## Pd in Fm-3m, Br(i) diffusion
PBEsol on rescaled r²SCAN geometries results
remark: not checked against measurements; run without spin, though r2SCAN would give the crystal moments; the small cell strains the interstitial, raising its energy; the small cell strains the saddle, raising its energy; the barrier differs much at the rougher settings that chose the path
migration energy for three-dimensional diffusion excluding zero-point energy: 0.56 eV
activation energy for three-dimensional migration including r2SCAN zero-point energy: 0.55 eV

## TiAl in P4/mmm, Cl migration by the interstitial mechanism
RPBE on rescaled r²SCAN geometries results
remark: not checked against measurements; run without spin, though r2SCAN would give the crystal moments
migration energy for three-dimensional diffusion excluding zero-point energy: 1.56 eV
activation energy for three-dimensional migration including r2SCAN zero-point energy: 1.53 eV

## MoN (molybdenum nitride) in Pnma, B(i) diffusion, at the energy minimum B displaces one N atom and sits on its lattice site
PBEsol on rescaled r²SCAN geometries results
remark: not checked against measurements
migration energy for three-dimensional diffusion excluding zero-point energy: 2.63 eV
activation energy for three-dimensional migration including r2SCAN zero-point energy: 2.61 eV

## HfN in Fm-3m, I migration by the interstitial mechanism, at rest I takes a site of N and pushes that atom out
r²SCAN+rVV10 on rescaled r²SCAN geometries results
remark: not checked against measurements; the lowest interstitial has a host atom off its site, which may take a high barrier to reach; the small cell strains the interstitial, raising its energy; the small cell strains the saddle, raising its energy; a lower path may have been missed; reaching this path from the most stable site may cost more
migration energy for three-dimensional diffusion excluding zero-point energy: 3.59 eV
activation energy for three-dimensional migration including r2SCAN zero-point energy: 3.57 eV

## Ni in Fm-3m, P(i) diffusion, ferromagnetically ordered
PBEsol on rescaled RPBE geometries results
remark: not checked against measurements
migration energy for three-dimensional diffusion excluding zero-point energy: 1.08 eV
migration energy E_m for three-dimensional diffusion including RPBE ZPE: 1.05 eV

## Fe in Im-3m, Cl(i) diffusion, ferromagnetically ordered
RPBE results
remark: not checked against measurements; the small cell strains the interstitial, raising its energy; the small cell strains the saddle, raising its energy
migration energy for three-dimensional diffusion excluding zero-point energy: 0.19 eV
zero-point-corrected energy barrier to three-dimensional migration: 0.17 eV

## Ta in P42/mnm, H migration by the interstitial mechanism
PBEsol on rescaled r²SCAN geometries results
remark: the same calculation in r2SCAN missed its lab check on activation energies
migration energy for three-dimensional diffusion excluding zero-point energy: 0.55 eV
activation energy for three-dimensional migration including r2SCAN zero-point energy: 0.55 eV

## W2C (tungsten carbide) in P-31m, Cl(i) diffusion
r²SCAN+rVV10 on rescaled r²SCAN geometries results
remark: not checked against measurements; the barrier for three-dimensional diffusion is at rougher settings; reaching this path from the most stable site may cost more
migration energy for three-dimensional diffusion excluding zero-point energy: 2.27 eV
activation energy for three-dimensional migration including r2SCAN zero-point energy: 2.26 eV

## Ti-Al compound TiAl3 in I4/mmm, P(i) diffusion, via a kick-out step in which P replaces a lattice Al atom
RPBE on rescaled r²SCAN geometries results
remark: not checked against measurements
migration energy for three-dimensional diffusion excluding zero-point energy: 1.20 eV
activation energy for three-dimensional migration including r2SCAN zero-point energy: 1.18 eV

## Ta4N5 (tantalum nitride) in I4/m, F(i) diffusion, via a kick-out step in which F replaces a lattice N atom
r2SCAN meta-GGA results
remark: not checked against measurements; the barrier for three-dimensional diffusion is at rougher settings; one hop wasn't confirmed by a DFT saddle, so a barrier may be higher
migration energy for three-dimensional diffusion excluding zero-point energy: 3.55 eV
zero-point-corrected energy barrier to three-dimensional migration: 3.55 eV

## Rh-Al compound RhAl in Pm-3m, Br(i) diffusion
RPBE on rescaled r²SCAN geometries results
remark: not checked against measurements; the small cell strains the interstitial, raising its energy; the small cell strains the saddle, raising its energy
migration energy for three-dimensional diffusion excluding zero-point energy: 0.63 eV
activation energy for three-dimensional migration including r2SCAN zero-point energy: 0.62 eV

## W in Pm-3n, He(i) diffusion
RPBE on rescaled r²SCAN geometries results
remark: not checked against measurements
migration energy for three-dimensional diffusion excluding zero-point energy: 0.10 eV
activation energy for three-dimensional migration including r2SCAN zero-point energy: 0.08 eV